Computed values

NbRb3SeTe3 (R3m) ((0001) biaxial strain, ε = +2.4%) was studied in r2SCAN, where its strain energy equals 2.826 meV atom⁻¹ and its average in-plane normal stress (+ tensile, − compressive) equals 0.440 GPa.

Within PBEsol, BaF6Si (Fm-3m) (+4.5% equibiaxial strain in (001), other strain components zero) (remark: doubtful: two programs disagree under PBEsol) is found to have a strain energy of 25.72 meV atom⁻¹.